Computed values

rev-vdW-DF2//r2SCAN+rVV10 predicts that the etch step (*N)ZrF3 + HF(g) + H2O(g) → *NH + H2O(g) + ZrF4(g) (HF breaking the last Zr-N back bond, with H2O as the proton's relay; once the site has reacted with 2 HF; Zr in place of the reacting Si atom; the site also has a dative bond to *NH2) on β-Si<sub>3</sub>N<sub>4</sub>(0001) surface with 6.0 NH<sub>2</sub> groups and 6.0 NH groups per nm² (simulation cell of 1.50 nm²) (remark: not checked against measurements) has a co-adsorption energy of both molecules before reaction (negative if bound) of -1.47 eV, a reaction energy (from the separated reactants to the separated products) of 0.17 eV, a reaction energy (from the separated reactants to the adsorbed products, before desorption) of -1.99 eV and a desorption energy of both gaseous products of 2.16 eV.

HSE06 + one-dimensional multiphonon theory predicts that the vacancy–Mg complex (V<sub>O</sub>–Mg<sub>In</sub>) in bixbyite In<sub>2</sub>O<sub>3</sub> (Ia-3) (In site in a shell of 6 O, mean radius 2.19 Å, charge states +2 and +1 with net moments of 1 μB and 0 μB respectively, the +1 state being metastable) (remark: the host also self-traps holes; the repulsion is overstated; such values missed their lab check badly, and real capture can be far faster) has a direct multiphonon capture cross-section at 300 K (hole capture at charge +1) of 9.9e-23 cm², a direct multiphonon capture cross-section at 450 K (hole capture at charge +1) of 2.9e-21 cm², a direct multiphonon capture coefficient at 300 K (hole capture at charge +1) of 5.2e-16 cm³/s and an activation energy of the capture cross-section near 300 K (hole capture at charge +1) of 0.24 eV.

HSE06 ΔSCF on r2SCAN+rVV10 geometries gives a surface O atom (bonded to 3 Zr, and to Ga of the adsorbate; 0.6 Å below the adsorbate-free surface's top heavy atom) beside intact adsorbed GaMe3 on clean (-111)-oriented monoclinic ZrO<sub>2</sub> surface (at a coverage of 0.75/nm²) (remark: its lab check passed, but had no case like this) a core-level O 1s binding energy (from the vacuum level of the adsorbate-free surface, calibrated to one measured line) of 535.30 eV and a core-level O 1s binding-energy shift (relative to the substrate's own line) of 0.12 eV.

LAK on r2SCAN geometries predicts that a Zn atom (bonded to 4 O; 3.50 Å from the defect) (the higher in coupling of 2 such) at an O vacancy with one H 3.8 Å away (charge -1; as H on metal; the missing O was bonded to 3 Ga; the metals nearest to the vacant site are Ga at 1.4 Å, In at 2.1 Å, Zn at 2.4 Å, Ga at 3.3 Å and Ga at 3.4 Å) in amorphous 1:3:2 indium-gallium-zinc oxide (remark: such values missed their lab check; a learned potential made the glass; metals trap two of the electrons, and in HSE06 such forms are almost never as stable as charge +1; the sign means little, as η is near 1) has a quadrupole coupling C_Q of ⁶⁷Zn of 30.0 MHz.

LAK on r2SCAN geometries predicts that an In atom (bonded to 7 O; 2.73 Å from the defect) at interstitial H (charge +1; as a hydroxyl; nearest metals In at 2.5 Å, In at 2.6 Å, In at 2.7 Å, In at 2.7 Å and Ga at 3.2 Å) in amorphous In-Ga mixed oxide with a molar In-to-Ga ratio of 2:1 (remark: such values missed their lab check, which had only other elements; a learned potential made the glass) has a quadrupole coupling C_Q of ¹¹⁵In of -123 MHz.

r2SCAN+rVV10 predicts that a surface Hf atom (bonded to 6 O, and to F of the adsorbate; 1.6 Å below the adsorbate-free surface's top heavy atom; one of 3 alike) beside the adsorbed product of the step WF5* → WF4* + F* (earlier: WF6 dissociates at its bond to F) on clean (-111)-oriented monoclinic HfO<sub>2</sub> surface (at a coverage of 0.76/nm²) (remark: the product may have lower forms) has a shortest bond length Hf-O of 2.02 Å, a longest bond length Hf-O of 2.22 Å and a bond length Hf-F (to the adsorbate) of 2.11 Å.

LAK on r2SCAN geometries gives an In atom (bonded to 5 O at 2.01 to 2.50 Å) in amorphous 5:1:3 indium-gallium-zinc oxide (pristine, quenched model 5) (remark: such values missed their lab check, which had only other elements; a learned potential made the glass) a quadrupole coupling C_Q of ¹¹⁵In of 320 MHz.

r2SCAN meta-GGA gives F-43m GaAs with [Ca_Ga] = 1.4×10²¹ cm⁻³ (6.25% of Ga sites) (neutral dopants on a regular lattice, r2SCAN cell of the dopant-free crystal, SOC off) (remark: the same calculation in HSE06 missed its lab check) a rise of the absorption edge (undoped host with as many holes in rigid bands) of 0.641 eV, an optical effective mass (undoped host with as many holes in rigid bands) of 0.435 m_e and a unscreened plasma energy (undoped host with as many holes in rigid bands) of 2.09 eV.

HSE06 hybrid DFT predicts that the Li–Cu complex (Li<sub>i</sub>–Cu<sub>Zn</sub>) in wurtzite ZnO (P6<sub>3</sub>mc) (charge +1, spin 1/2, about C1 symmetry, nucleus: O with 1 Cu at 1.89 Å and 3 Zn at 1.98 to 2.04 Å, 1.89 Å from the atom with the most spin) has a net p spin on the atom (in its PAW sphere) of 0.061 electrons.

harmonic transition-state theory on r2SCAN+rVV10//rev-vdW-DF2 predicts that the reaction AlI3* → AlI2* + I* on Al-terminated θ-CuAl2(001) precovered with 2.2 acac per nm² (1.83 nm² cell, acac: acetylacetonate) (remark: the same calculation in rev-vdW-DF2 missed its lab check on clean surfaces' barriers; the layer has a lower arrangement that the search missed; the surface itself rearranges; the layer rearranges into a higher form than its reference, and a lower one may exist; may be too fast, as any rise to the separated fragments isn't counted) has a log10 of the reaction probability per collision from the gas (300 °C, if the layer doesn't block it) of 0.0.

r2SCAN meta-GGA gives an In atom (bonded to 6 O; 3.26 Å from the defect) at interstitial H (charge +1; as a hydroxyl; nearest metals Ga at 2.4 Å, Ga at 2.5 Å, In at 2.6 Å, Ga at 2.9 Å and In at 3.3 Å) in amorphous In-Ga mixed oxide with a molar In-to-Ga ratio of 1:2 (remark: such values missed their lab check, which had only other elements; a learned potential made the glass; includes a lasting rearrangement of the glass) a quadrupole coupling C_Q of ¹¹⁵In of 159 MHz and a field-gradient asymmetry η of 0.86.

ωB97X-D3(BJ) gives the reactant complex for abstraction by H from Sb(N(CH<sub>3</sub>)<sub>2</sub>)3 in the gas phase, yielding Sb(CH<sub>3</sub>NCH<sub>2</sub>)(N(CH<sub>3</sub>)<sub>2</sub>)2 and H<sub>2</sub> (total electron spin 1/2) a C-H distance (bond that the reaction breaks) of 1.10 Å, a C-H Mayer bond order (bond that the reaction breaks) of 0.95, a H-H distance (bond that the reaction forms) of 2.19 Å and a H-H Mayer bond order (bond that the reaction forms) of 0.00.

TASK gives B incorporated in place of trivalent Si (bonded to three Si) near the interface of the HfSiO<sub>4</sub>/Si(001) stack (0.6 Å deep in Si, interface 2, bottom Si(001)/HfSiO<sub>4</sub> interface) (remark: one site in one model; shallow levels aren't counted) a stable charge with the Fermi level at the VBM of Si of 0.00 e and a stable charge with the Fermi level at the CBM of Si of -1 e.

r2SCAN+rVV10 on r2SCAN geometries predicts that cleavage along a (111) plane doped with Mn at Cu sites in cubic Cu (Fm-3m) (18.09 Mn atoms/nm² (1 per primitive in-plane cell), charge-neutral supercell, cleaved between atomic layers 2.06 Å apart) (remark: not checked against measurements) has a relaxed work of separation (both faces together) of 3.99 J/m².

harmonic transition-state theory on optB88-vdW//rev-vdW-DF2 predicts that the elementary step *Al(CH<sub>3</sub>CH(CH<sub>2</sub>)CH<sub>3</sub>)3F → *Al(CH<sub>3</sub>CH(CH<sub>2</sub>)CH<sub>3</sub>)3 + *F over the Al-terminated RuAl (100) facet (remark: the same calculation in rev-vdW-DF2 missed its lab check on barriers; only an estimate, as no saddle converged) has a log10 of the backward rate constant in s⁻¹ (300 °C, per site at unit coverages) of 2.3.

RPBE on rescaled r2SCAN geometries predicts that Pt on one Ni site paired with O displaced from the center of a second, vacant Ni site in orthorhombic NiSi (nickel silicide) (Pnma) (isostructural with MnP, 96 atomic sites per supercell) (remark: not checked against measurements; may include binding to the vacancy beside O; the interaction reaches far, so further shells and periodic images may matter) has a binding energy (of the most stable configuration found, positive if they attract) of 0.126 eV.

HSE06 hybrid DFT gives an O atom (bonded to 1 H at 1.02 Å and 2 Si at 1.76 to 1.81 Å; bonded to the added H; 2.7 Å into the amorphous SiO2 from the interface at the Si face (0001) of 4H-SiC) at an O vacancy with added 2 H (charge +2; 1.2 Å into the amorphous SiO2 from the interface at the Si face (0001) of 4H-SiC) in a stack of SiO2 on the polar faces of 4H-SiC (remark: one small model of the interface; the passivant doesn't stay bonded at the defect) an intrinsic-atomic-orbital (IAO) charge of O (ground state) of -0.76 e.

r2SCAN meta-GGA predicts that an O atom (bonded to 3 Ga; 2.92 Å from the defect) at an O vacancy with one H 3.9 Å away (charge +1; as H on metal; the missing O was bonded to 3 Ga; the metals nearest to the vacant site are Ga at 1.8 Å, Ga at 2.1 Å, Ga at 2.4 Å, Ga at 2.9 Å and Ga at 3.2 Å) in amorphous Ga-Zn mixed oxide with a molar Ga-to-Zn ratio of 5:1 (remark: such values missed their lab check; a learned potential made the glass) has a quadrupole coupling C_Q of ¹⁷O of 6.54 MHz and a field-gradient asymmetry η of 0.45.

r2SCAN meta-GGA predicts that the Y–N complex (Y<sub>Al</sub>–N<sub>O</sub>) in α-Al<sub>2</sub>O<sub>3</sub> (most stable geometry for each charge state) (remark: the supercell may bias an open shell's anisotropy; not checked against measurements) has a slope of the formation energy with tensile biaxial strain in the (001) plane (charge 0) of -484 meV/%, a slope of the formation energy with tensile strain under uniaxial stress along [100] (charge 0, minimum over orientations) of -175 meV/% and a slope of the formation energy with tensile strain under uniaxial stress along [100] (charge 0, maximum over orientations) of -166 meV/%.

HSE06 hybrid DFT predicts that the S–Hf complex (S<sub>O</sub>–Hf<sub>Si</sub>) in alpha-quartz SiO<sub>2</sub> (P3<sub>2</sub>21) (most stable geometry for each charge state) (remark: the supercell may bias an open shell's anisotropy; not checked against measurements) has a transition level above the valence band top at a hydrostatic volume change of -1.5% (+1/0) of 2.084 eV, a transition level above the valence band top at a hydrostatic volume change of +1.5% (+1/0) of 1.944 eV, a transition level above the valence band top at -2% biaxial strain in the (001) plane (+1/0) of 2.179 eV, a transition level above the valence band top at +2% biaxial strain in the (001) plane (+1/0) of 1.788 eV, a transition level above the valence band top at -1% strain under uniaxial stress along [100] in the most favourable orientation (+1/0) of 2.080 eV and a transition level above the valence band top at +1% strain under uniaxial stress along [100] in the most favourable orientation (+1/0) of 1.970 eV.

r2SCAN meta-GGA predicts that F-43m BAs with [Cd_B] = 1.1×10²¹ cm⁻³ (3.12% of B sites) (periodic arrangement of neutral dopant atoms, cell size and shape as in the undoped r2SCAN bulk) (remark: not checked against measurements) has a change from spin-orbit coupling in the Fermi level's depth in the band (undoped host with as many holes in rigid bands) of 0.064 eV.

RPBE gives Ti diffusion along the Σ7 (0001) twist grain boundary in hcp Ru (remark: the same calculation in r2SCAN missed its lab check) a segregation energy from its most stable site in bulk Ru (negative if bound) of -0.34 eV.

RPBE on rescaled r2SCAN geometries gives a free-standing 0.65 nm diameter [2-1-10] nanowire of VSi2 (P6222) (12 atoms per repeat, as V4Si8, 300 K, current along the wire) (remark: not checked against measurements; partly reconstructed from the ideal cut; functionals differ widely on its moments) a share of the ballistic conductance in the majority spin channel of 55 %.

ωB97M-V/SMD//B3LYP-D4 predicts that the aqueous cleavage of the Si-N bond of Si(NH2)(OH)2-NHSiH3 (a cluster model of silicon nitride) by water (helped by NH3) (3 further explicit waters, etchant at 1 mol/L, an alternative to the lowest path found, associative path) (remark: this method missed its lab check; ωB97M-V's Si-N barriers are far below those from measured etch rates) has a Gibbs energy barrier at 25 °C (largest rise from the reactants or any minimum reached first) of 52.9 kJ/mol.

PBEsol on HSE06 geometries predicts that the H–C complex (H<sub>i</sub>–C<sub>N</sub>) in h-BN (P6<sub>3</sub>/mmc) (at the measured lattice, charge -1, spin 1/2, about C3v symmetry, nucleus: C with 1 H at 1.29 Å and 3 B at 1.51 Å, part of the defect, 1.29 Å from the atom with the most spin) (remark: this charge is never the stable one) has an isotropic ¹³C hyperfine coupling a of 80.1 MHz, an axial ¹³C hyperfine coupling b (A∥ = a + 2b) of 3.23 MHz and a net spin on the atom (in its Voronoi cell) of 0.062 electrons.

harmonic transition-state theory on rev-vdW-DF2 gives the reaction Al(C2H5)2(hfac)* → Al(C2H5)2* + hfac* on Al/Cu-terminated η2-CuAl(001) (axes b < c < a) (hfac: hexafluoroacetylacetonate) (remark: this method missed its lab check on barriers; a lower path, on which other bonds change too, may exist; only an estimate, as no saddle converged) a log10 of the forward rate constant in s⁻¹ (200 °C) of -3.9, a log10 of the forward rate constant in s⁻¹ (300 °C) of -0.8, a log10 of the forward rate constant in s⁻¹ (400 °C) of 1.4, a log10 of the backward rate constant in s⁻¹ (300 °C, per site at unit coverages) of 4.3 and a log10 of the reaction probability per collision from the gas (300 °C) of 0.0.

r2SCAN meta-GGA gives an ordered alloy with In on 1 of 16 W sites in W (Im-3m) (neutral W15In cell of symmetry Pm-3m) a mean lattice constant a (of the host's cell) of 3.182 Å.

r2SCAN meta-GGA gives an added tungsten atom in borosilicate glass with B:Si = 4:15 (q = +2, average of the lowest-energy sites of the cells) (remark: this method missed its lab check; the glass is a bond-switching model) a distance from W to its nearest atom of 2.13 Å.

DD-r2SCAN predicts that the Zn–Be complex (Zn<sub>Ga</sub>–Be<sub>Ga</sub>) in beta-Ga<sub>2</sub>O<sub>3</sub> (C2/m) (most stable geometry for each charge state) (remark: the pair may not be bound; its two charges lie on unlike sites or axes; not checked against measurements) has a transition level above valence band (-1/-2) of 2.67 eV, a pressure coefficient of the transition level's height above the valence band (-1/-2) of 4 meV/GPa and a pressure coefficient of the transition level's depth below the conduction band (-1/-2) of 41 meV/GPa.

r2SCAN-D4/SMD//B3LYP-D4 gives the oxidative attack of aqueous H<sub>2</sub>O<sub>2</sub>, accompanied by the F⁻ ion, on the Ge–Si bond of the SiGe model cluster Ge(SiH<sub>3</sub>)<sub>3</sub>-SiH<sub>3</sub> (3 further explicit waters, etchant at 1 mol/L, its parts already together, a second alternative to the lowest path found, multistep oxidation) (remark: this method missed its lab check; ωB97M-V's barriers for Ge and SiGe are far above those from measured etch rates) a Gibbs energy barrier at 25 °C (largest rise from the reactants or any minimum reached first) of 70.2 kJ/mol.

r2SCAN ΔSCF on r2SCAN+rVV10 geometries predicts that a surface N atom (bonded to H and 3 Si; donating an H bond to O; 2.1 Å below the adsorbate-free surface's top heavy atom) beside intact adsorbed AlCl3 on amorphous Si<sub>2</sub>N<sub>2</sub>O slab with 1.7 NH<sub>2</sub>/nm², 3.4 OH/nm² and 3.4 NH/nm² on its surface (at a coverage of 0.85/nm²) (remark: its lab check passed, but had no case like this; one small patch, and a learned potential made the glass; the surface is metastable, as it has a lower form; a bond of the surface opens) has a core-level N 1s binding energy (from the vacuum level of the adsorbate-free surface, calibrated to one measured line) of 403.93 eV, a core-level N 1s binding-energy shift (relative to the substrate's own line) of 1.73 eV, an initial-state part of the N 1s shift (relative to the substrate's own line) of 1.56 eV and a final-state (screening) part of the N 1s shift (relative to the substrate's own line) of 0.17 eV.

r2SCAN-D4//ωB97X-D3(BJ) gives the metathesis reaction WH<sub>3</sub>(O)F + BH<sub>3</sub> → WH<sub>4</sub>(O) + BH<sub>2</sub>F in the gas phase (remark: not checked against measurements) a reaction enthalpy at 298 K of 54.2 kJ/mol.